monoclinic HfO2 with a (-122) twin boundary; GGA-PBEsol (remark: not checked against measurements); grain boundary energy 0.983 J/m²
amorphous ternary oxide containing indium and zinc in a mole ratio of 1 to 2, Zn atom (bonded to 4 O at 1.95 to 2.05 Å), pristine structure from quench run 1; r2SCAN with semicore states (remark: such values missed their lab check; a learned potential made the glass); quadrupole coupling C_Q of ⁶⁷Zn 19.4 MHz